harmonic transition-state theory on rev-vdW-DF2 gives the reaction Rh(EtCp)(cod)* → Rh(cyclo[C(CHCH3)CHCHCHCH])(cod)* + H* on Rh(100) (cod: 1,5-cyclooctadiene) (remark: this method missed its lab check on barriers; an adsorbed state has a lower form, perhaps behind a barrier) a lg(k_fwd/s⁻¹) at 200 °C of 11.4, a lg(k_fwd/s⁻¹) at 300 °C of 11.6 and a lg(k_fwd/s⁻¹) at 400 °C of 11.8.
harmonic transition-state theory on RPBE//rev-vdW-DF2 predicts that the reaction Ru(tmm)(CO)3* → Ru(CH2C(CH)CH2)(CO)3* + H* on Al-terminated RuAl(100) precovered with 5.0 C2H5 per nm² (1.61 nm² cell, tmm: trimethylenemethane) (remark: may be too fast, as any rise to the separated fragments isn't counted; the reactant is unbound in this method, so this means little) has a lg(k_fwd/s⁻¹) at 200 °C of -35.4, a lg(k_fwd/s⁻¹) at 300 °C of -27.2 and a lg(k_fwd/s⁻¹) at 400 °C of -21.4.
harmonic transition-state theory on RPBE//rev-vdW-DF2 gives the reaction Ru(CH2CHCHCH2)(PhEt)* → Ru(CH2CHCHCH)(PhEt)* + H* on Ru(10-15) precovered with 5.9 O per nm² (1.69 nm² cell, PhEt: ethylbenzene) (remark: the layer rearranges into a higher form than its reference, and a lower one may exist; the search may have missed a lower arrangement of the layer; may be too fast, as any rise to the separated fragments isn't counted) a lg(k_fwd/s⁻¹) at 200 °C of 4.9, a lg(k_fwd/s⁻¹) at 300 °C of 6.3, a lg(k_fwd/s⁻¹) at 400 °C of 7.3 and a decadic logarithm of the reactive sticking coefficient at 300 °C in the absence of blocking by the layer of -11.3.
harmonic transition-state theory on optB88-vdW//rev-vdW-DF2 predicts that AlH(CH3)2* → AlH(CH3)* + CH3* on Al-terminated Al3Ta(110) with 17.2 preadsorbed Al atoms/nm² (1.4 nm² of surface per periodic cell) (remark: the same calculation in rev-vdW-DF2 missed its lab check on clean surfaces' barriers; the barrier may be too high, as the path starts above the reactants' lowest state) has a lg(k_fwd/s⁻¹) at 200 °C of 7.2, a lg(k_fwd/s⁻¹) at 300 °C of 8.0, a lg(k_fwd/s⁻¹) at 400 °C of 8.6 and a log10 of the reactive sticking probability at 300 °C of 0.0.
harmonic transition-state theory on rev-vdW-DF2 gives the dissociation of adsorbed HCOOH into adsorbed CHOH and O on Ir(211) with 1.6 preadsorbed Cp ligands per nm² (1.82 nm² of surface per periodic cell) (remark: this method missed its lab check on clean surfaces' barriers) a lg(k_fwd/s⁻¹) at 200 °C of 6.1, a lg(k_fwd/s⁻¹) at 300 °C of 7.2, a lg(k_fwd/s⁻¹) at 400 °C of 7.9 and a log10(k_rev/s⁻¹) at 300 °C, per site at unit coverages of 1.7.
harmonic transition-state theory on RPBE//rev-vdW-DF2 predicts that the reaction N2H4* → NH2NH* + H* on Mo(110) precovered with 7.1 CO per nm² (1.12 nm² cell) has a lg(k_fwd/s⁻¹) at 200 °C of 6.5, a lg(k_fwd/s⁻¹) at 300 °C of 7.7, a lg(k_fwd/s⁻¹) at 400 °C of 8.6 and a log10(k_rev/s⁻¹) at 300 °C, per site at unit coverages of 0.7.
harmonic transition-state theory on RPBE//rev-vdW-DF2 predicts that CH2CHCHC* → CHCHCHC* + H* on the Si/Ti-terminated C54-TiSi2(131) surface (lattice parameters a < b < c) (remark: the barrier may be far too high, as the path may not begin at the reactant's lowest pose) has a lg(k_fwd/s⁻¹) at 200 °C of 1.0, a lg(k_fwd/s⁻¹) at 300 °C of 3.1, a lg(k_fwd/s⁻¹) at 400 °C of 4.5 and a log10(k_rev/s⁻¹) at 300 °C, per site at unit coverages of 3.8.
harmonic transition-state theory on r2SCAN+rVV10//rev-vdW-DF2 predicts that the reaction Hhfac* → hfac* + H* on Al/Cu-terminated η2-CuAl(001) (axes b < c < a) (Hhfac: hexafluoroacetylacetone (enol), hfac: hexafluoroacetylacetonate) (remark: the same calculation in rev-vdW-DF2 missed its lab check on barriers; the surface itself rearranges) has a lg(k_fwd/s⁻¹) at 200 °C of 6.5, a lg(k_fwd/s⁻¹) at 300 °C of 7.7, a lg(k_fwd/s⁻¹) at 400 °C of 8.5, a log10(k_rev/s⁻¹) at 300 °C, per site at unit coverages of 4.7 and a log10 of the reactive sticking probability at 300 °C of 0.0.
harmonic transition-state theory on optB88-vdW//rev-vdW-DF2 gives the reaction AlH3(N(CH3)3)* → AlH2(N(CH3)3)* + H* on Al/Ir-terminated IrAl(110) precovered with 9.8 F per nm² (1.02 nm² of surface per periodic cell) (remark: the same calculation in rev-vdW-DF2 missed its lab check on clean surfaces' barriers; the surface itself rearranges; a bond is so stretched that an adsorbate may be little more than its pieces; the layer rearranges into a lower form than its reference; it may split as it lands; the layer has a lower arrangement that the search missed; counts from the reactant's rearranged layer; the top may be too high, as its layer is in a higher form than the reactant's; the search may have missed a lower arrangement of the layer; may include a further rebuilding of the surface; may be too fast, as any rise to the separated fragments isn't counted) a lg(k_fwd/s⁻¹) at 200 °C of 8.6, a lg(k_fwd/s⁻¹) at 300 °C of 9.4 and a lg(k_fwd/s⁻¹) at 400 °C of 10.0.
harmonic transition-state theory on optB88-vdW//rev-vdW-DF2 gives the reaction cyclo[CH(SiCl)CHCHCHCH]* → cyclo[CH(Si)CHCHCHCH]* + Cl* on Sc/Si-terminated ScSi(010) (axes c < a < b) (remark: the same calculation in rev-vdW-DF2 missed its lab check on barriers) a lg(k_fwd/s⁻¹) at 200 °C of 12.4, a lg(k_fwd/s⁻¹) at 300 °C of 12.4, a lg(k_fwd/s⁻¹) at 400 °C of 12.4 and a log10(k_rev/s⁻¹) at 300 °C, per site at unit coverages of -3.9.
harmonic transition-state theory on RPBE//rev-vdW-DF2 gives the reaction Si2H6* → SiH3SiH2* + H* on Si-terminated MnP-type RhSi(011) (axes b < a < c) precovered with 4.4 CH2CHCH2 per nm² (1.58 nm² of surface per periodic cell) (remark: an adsorbed state may be short-lived; the barrier may be too high, as the path starts above the reactants' lowest state; the layer rearranges into a higher form than its reference, and a lower one may exist; the saddle is mainly another motion than the bond's breaking; the reactant is unbound in this method, so this means little) a lg(k_fwd/s⁻¹) at 200 °C of -12.9, a lg(k_fwd/s⁻¹) at 300 °C of -8.9 and a lg(k_fwd/s⁻¹) at 400 °C of -6.0.
harmonic transition-state theory on RPBE//rev-vdW-DF2 predicts that SiH3Cl* scission to SiH3* + Cl* over Ni-terminated δ-phase Ni2Si (100) (lattice axes b < a < c) carrying 2.9 preadsorbed CH2CHCH2 per nm² (1.05 nm² of surface per periodic cell) (remark: the layer rearranges into a higher form than its reference, and a lower one may exist; the barrier may be too high, as the path starts above the reactants' lowest state; the barrier may be too low, as DFT didn't follow the whole path) has a lg(k_fwd/s⁻¹) at 200 °C of -0.3, a lg(k_fwd/s⁻¹) at 300 °C of 1.9, a lg(k_fwd/s⁻¹) at 400 °C of 3.5 and a log10(k_rev/s⁻¹) at 300 °C, per site at unit coverages of 1.7.
harmonic transition-state theory on rev-vdW-DF2 predicts that the reaction SiHCl3* → SiHCl2* + Cl* on Si-terminated CoSi2(111) precovered with 9.0 Cl per nm² (1.12 nm² of surface per periodic cell) (remark: this method missed its lab check on clean surfaces' barriers; the surface itself rearranges; the barrier may be too high, as the path starts above the reactants' lowest state; the saddle has no imaginary mode on a rigid slab; may include a further rebuilding of the surface; the saddle is mainly another motion than the bond's breaking) has a lg(k_fwd/s⁻¹) at 200 °C of -25.8, a lg(k_fwd/s⁻¹) at 300 °C of -19.2 and a lg(k_fwd/s⁻¹) at 400 °C of -14.6.
harmonic transition-state theory on optB88-vdW//rev-vdW-DF2 gives the reaction CH3CH(CH3)NCCH3* → CH3CH(CH3)NCCH2* + H* on Ni/Si-terminated NiSi(010) (axes b < a < c) (remark: the same calculation in rev-vdW-DF2 missed its lab check on barriers) a lg(k_fwd/s⁻¹) at 200 °C of 3.1, a lg(k_fwd/s⁻¹) at 300 °C of 4.7, a lg(k_fwd/s⁻¹) at 400 °C of 5.9 and a log10(k_rev/s⁻¹) at 300 °C, per site at unit coverages of 4.8.
harmonic transition-state theory on RPBE//rev-vdW-DF2 gives the reaction SiFI3* → SiI3* + F* on Mo/Si-terminated tetragonal MoSi2(110) (remark: the saddle has no imaginary mode on a rigid slab; it probably has a faster way to split; an earlier saddle may be higher) a lg(k_fwd/s⁻¹) at 200 °C of 5.2, a lg(k_fwd/s⁻¹) at 300 °C of 6.5, a lg(k_fwd/s⁻¹) at 400 °C of 7.4, a log10(k_rev/s⁻¹) at 300 °C, per site at unit coverages of 7.0 and a log10 of the reactive sticking probability at 300 °C of 0.0.
harmonic transition-state theory on RPBE//rev-vdW-DF2 predicts that the reaction Hf(NH2)CpCl2* → Hf(NH2)Cl2* + (Cp)* on Hf/N-terminated HfN(100) (remark: close to its periodic image, so may depend on the cell's size) has a lg(k_fwd/s⁻¹) at 200 °C of 3.4, a lg(k_fwd/s⁻¹) at 300 °C of 5.2, a lg(k_fwd/s⁻¹) at 400 °C of 6.6 and a log10(k_rev/s⁻¹) at 300 °C, per site at unit coverages of 8.4.
harmonic transition-state theory on optB88-vdW//rev-vdW-DF2 predicts that the CH3–I bond-breaking step CH3I* → CH3* + I* on Al-terminated D023-ZrAl3(110) (remark: the same calculation in rev-vdW-DF2 missed its lab check on barriers) has a lg(k_fwd/s⁻¹) at 200 °C of 7.9, a lg(k_fwd/s⁻¹) at 300 °C of 8.6, a lg(k_fwd/s⁻¹) at 400 °C of 9.2, a log10(k_rev/s⁻¹) at 300 °C, per site at unit coverages of -8.0 and a log10 of the reactive sticking probability at 300 °C of -1.8.
harmonic transition-state theory on rev-vdW-DF2 gives the reaction Cu(acac)2* + H* → Cu(acac)* + Hacac* on Al-terminated θ-CuAl2(001) precovered with 16.4 H per nm² (1.83 nm² cell, Hacac: acetylacetone (enol), acac: acetylacetonate) (remark: this method missed its lab check on clean surfaces' barriers; the surface itself rearranges; the layer rearranges into a higher form than its reference, and a lower one may exist; may include a further rebuilding of the surface; only an estimate, as no saddle converged; may be too fast, as any rise to the separated fragments isn't counted; further bonds break past the saddle) a log10 of the forward rate constant in s⁻¹ at 200 °C, per site at unit coverages of -6.5, a log10 of the forward rate constant in s⁻¹ at 300 °C, per site at unit coverages of -3.0 and a log10 of the forward rate constant in s⁻¹ at 400 °C, per site at unit coverages of -0.5.
harmonic transition-state theory on rev-vdW-DF2 predicts that the surface reaction MoN(PF3)2(ads) → MoN(PF3)(ads) + PF3(ads) on Mo/N-terminated β-Mo2N(001) (remark: this method missed its lab check on barriers; the barrier may be too low, as DFT didn't follow the whole path; an earlier saddle may be higher) has a lg(k_fwd/s⁻¹) at 200 °C of 3.7, a lg(k_fwd/s⁻¹) at 300 °C of 5.3 and a lg(k_fwd/s⁻¹) at 400 °C of 6.4.
harmonic transition-state theory on r2SCAN+rVV10//rev-vdW-DF2 predicts that the reaction Pt(CH3)3(Cp)* → Pt(CH3)2(Cp)* + CH3* on Si-terminated PtSi(011) (axes b < a < c) precovered with 3.8 CH3 per nm² (1.58 nm² of surface per periodic cell) (remark: the same calculation in rev-vdW-DF2 missed its lab check on clean surfaces' barriers; the saddle is mainly another motion than the bond's breaking; may be too fast, as any rise to the separated fragments isn't counted) has a lg(k_fwd/s⁻¹) at 200 °C of 3.0, a lg(k_fwd/s⁻¹) at 300 °C of 4.8, a lg(k_fwd/s⁻¹) at 400 °C of 6.1 and a decadic logarithm of the reactive sticking coefficient at 300 °C in the absence of blocking by the layer of 0.0.